DFT results

1. etch reaction of SiH2(SiH3)-SiH3 with HF + HCl (silicon cluster model, Si-Si bond breaking, aqueous), adduct-free direct pathway, 1 M etchant as a preformed complex, 3 added explicit waters: r2SCAN-D4/SMD//B3LYP-D4 (remark: this method missed its lab check) Gibbs energy barrier at 25 °C (largest rise from the reactants or any minimum reached first) 133.1 kJ/mol, log10 of the Eyring rate per bond in s⁻¹ (25 °C, 1 mol/L of preassociated etchant) -10.5
2. aqueous reaction of H2SO4 with Si(NH2)2F–NHSiH3 (a molecular model of silicon nitride) to cleave the Si–N linkage, 3 further explicit waters, etchant at 1 mol/L, its parts already together, a second alternative to the lowest path found, associative path: r2SCAN-D4/SMD//B3LYP-D4 (remark: this method missed its lab check; the vibrations don't confirm a saddle; ωB97M-V's Si-N barriers are far below those from measured etch rates) Gibbs energy barrier at 25 °C (largest rise from the reactants or any minimum reached first) 33.9 kJ/mol
3. the aqueous cleavage of the Al-O bond of Al(OH)2(H2O)-OSi(OH)3 (a cluster model of a silicate of Al) by F⁻, 3 further explicit waters, etchant at 1 mol/L, a path on which the metal first binds the new group: LC-ωPBE-D3(BJ)/SMD//B3LYP-D4 (remark: this method missed its lab check; the metal has fewer neighbors than in many solids, so may react far more easily than its film; the metal may hold too few waters; ωB97M-V's barriers on metals are below measured ones; forms with a further bridge, which can be much lower, were left out) Gibbs energy barrier at 25 °C (largest rise from the reactants or any minimum reached first) 63.9 kJ/mol, log10 of the Eyring rate per bond in s⁻¹ (25 °C, 1 mol/L of etchant) 1.6
4. the aqueous cleavage of the Zr-O bond of Zr(OH)2F-OZr(OH)3 (a cluster model of ZrO2) by HCl, 3 further explicit waters, etchant at 1 mol/L, its parts already together, a path on which the metal first binds the new group: PBE0-D3(BJ)/SMD//B3LYP-D4 (remark: this method missed its lab check; the metal has fewer neighbors than in many solids, so may react far more easily than its film; the metal may hold too few waters; ωB97M-V's barriers on metals are below measured ones; forms with a further bridge, which can be much lower, were left out) Gibbs energy barrier at 25 °C (largest rise from the reactants or any minimum reached first) 46.2 kJ/mol, log10 of the Eyring rate per bond in s⁻¹ (25 °C, 1 mol/L of preassociated etchant) 4.7
5. the aqueous oxidation of the Si-Sb bond of SiH2(OH)-SbH2 (a cluster model of antimony-doped silicon) by H2O2, 3 further explicit waters, etchant at 1 mol/L, an alternative to the lowest path found, one-step oxidation: LC-ωPBE-D3(BJ)/SMD//B3LYP-D4 (remark: this method missed its lab check) Gibbs energy barrier at 25 °C (largest rise from the reactants or any minimum reached first) 112.5 kJ/mol
6. oxidation of the Ge–H bond in the germanium cluster model GeH(GeH3)(OH)-H by HO2⁻ in water, 3 more waters included explicitly, 1 mol dm⁻³ etchant, oxidation proceeds stepwise: ωB97M-V/SMD//B3LYP-D4 (remark: this method missed its lab check; probably too high, as this functional overestimates saddles with a long O-O bond; ωB97M-V's barriers for Ge and SiGe are far above those from measured etch rates) Gibbs energy barrier at 25 °C (largest rise from the reactants or any minimum reached first) 112.1 kJ/mol, log10 of the Eyring rate per bond in s⁻¹ (25 °C, 1 mol/L of etchant) -6.8, log10 of the second-order Eyring rate constant per bond in L mol⁻¹ s⁻¹ (25 °C, dilute limit) -6.8
7. aqueous cleavage of the Si-O bond of Si(OH)-O at a corner of the prism Si6O9, on the edge between its two triangles, whose other corners bear H (a cluster model of SiO2) by HF, 1 M etchant, 3 more waters treated explicitly, associative channel, distinct from the lowest-lying path found: ωB97M-V/SMD//B3LYP-D4 (remark: this method missed its lab check) Gibbs energy barrier at 25 °C (largest rise from the reactants or any minimum reached first) 60.5 kJ/mol
8. reaction of HBr with GeH2(OH)–TeGeH3 (model compound for GeTe) that cleaves the Ge–Te linkage in aqueous solution, adduct-free direct pathway, 1 M etchant as a preformed complex, 3 added explicit waters: ωB97M-V/SMD//B3LYP-D4 (remark: this method missed its lab check; the vibrations don't confirm a saddle) Gibbs energy barrier at 25 °C (largest rise from the reactants or any minimum reached first) 62.2 kJ/mol, log10 of the Eyring rate per bond in s⁻¹ (25 °C, 1 mol/L of preassociated etchant) 1.9
9. attack of H3PO4 in water that splits the Ga–O bond of the anionic gallium silicate model cluster [Ga(OH)3–OSi(OH)3]⁻, with 3 extra explicit water molecules and 1 M etchant, route where the new group first attaches to the metal: ωB97M-V/C-PCM//B3LYP-D4 (remark: this method missed its lab check; the metal has fewer neighbors than in many solids, so may react far more easily than its film; the metal may hold too few waters; ωB97M-V's barriers on metals are below measured ones; forms with a further bridge, which can be much lower, were left out) Gibbs energy barrier at 25 °C (largest rise from the reactants or any minimum reached first) 49.5 kJ/mol, log10 of the Eyring rate per bond in s⁻¹ (25 °C, 1 mol/L of etchant) 4.1
10. the aqueous cleavage of the Si-Cl bond of Si(OSiH3)(OH)2-Cl (a cluster model of SiO2 with leftover Cl) by HF2⁻, 3 further explicit waters, etchant at 1 mol/L, associative path: LC-ωPBE-D3(BJ)/SMD//B3LYP-D4 (remark: this method missed its lab check) Gibbs energy barrier at 25 °C (largest rise from the reactants or any minimum reached first) 36.8 kJ/mol, log10 of the Eyring rate per bond in s⁻¹ (25 °C, 1 mol/L of etchant) 6.3
11. wet-etch step in which HF in water breaks the Si-C bond of the SiC or SiCO model cluster Si(OH)F2-CH2SiH3, 3 extra explicit H2O, [etchant] = 1 M, associative pathway: LC-ωPBE-D3(BJ)/SMD//B3LYP-D4 (remark: this method missed its lab check) Gibbs energy barrier at 25 °C (largest rise from the reactants or any minimum reached first) 147.6 kJ/mol, log10 of the Eyring rate per bond in s⁻¹ (25 °C, 1 mol/L of etchant) -13.1
12. the aqueous cleavage of the Ge-O bond of Ge(OH)3-OGeH3 (a cluster model of GeO2) by acid hydrolysis with H3O⁺, 3 further explicit waters, etchant at 1 mol/L, associative path: LC-ωPBE-D3(BJ)/SMD//B3LYP-D4 (remark: this method missed its lab check; probably too high, as the hydronium must stay beside the bond) Gibbs energy barrier at 25 °C (largest rise from the reactants or any minimum reached first) 58.0 kJ/mol, log10 of the Eyring rate per bond in s⁻¹ (25 °C, 1 mol/L of etchant) 2.6
13. wet-etch step in which aqueous H2O2 breaks the Si-O bond of the SiO2 cluster model Si(OSiH3)F2-OSiH3 while keeping its own O-O bond, 3 extra explicit H2O, [etchant] = 1 M, associative pathway: ωB97M-V/C-PCM//B3LYP-D4 (remark: this method missed its lab check) Gibbs energy barrier at 25 °C (largest rise from the reactants or any minimum reached first) 75.5 kJ/mol, log10 of the Eyring rate per bond in s⁻¹ (25 °C, 1 mol/L of etchant) -0.4
14. aqueous cleavage of the Si-O bond of SiF3-OAs(OH)2 (a cluster model of arsenic-doped oxide) by HF with H3O⁺, explicit solvation by 3 extra waters, 1 molar etchant in preassociated form, associative channel: ωB97M-V/SMD//B3LYP-D4 (remark: this method missed its lab check) Gibbs energy barrier at 25 °C (largest rise from the reactants or any minimum reached first) 33.1 kJ/mol, log10 of the Eyring rate per bond in s⁻¹ (25 °C, 1 mol/L of preassociated etchant) 7.0
15. aqueous cleavage of the Si-Si bond of SiH(NH2)2-SiH3 (a cluster model of silicon-rich nitride) by OH⁻, 3 extra explicit H2O, [etchant] = 1 M, associative pathway: ωB97M-V/C-PCM//B3LYP-D4 (remark: this method missed its lab check) Gibbs energy barrier at 25 °C (largest rise from the reactants or any minimum reached first) 44.0 kJ/mol, log10 of the Eyring rate per bond in s⁻¹ (25 °C, 1 mol/L of etchant) 5.1
16. the aqueous cleavage of the Si-N bond of Si(NHSiH3)(OSiH3)(OH)-NHSiH3 (a cluster model of silicon oxynitride) by water, 3 further explicit waters, in pure water, associative path: LC-ωPBE-D3(BJ)/SMD//B3LYP-D4 (remark: this method missed its lab check; ωB97M-V's Si-N barriers are far below those from measured etch rates) Gibbs energy barrier at 25 °C (largest rise from the reactants or any minimum reached first) 84.6 kJ/mol, log10 of the Eyring rate per bond in s⁻¹ (25 °C, in pure water) -2.0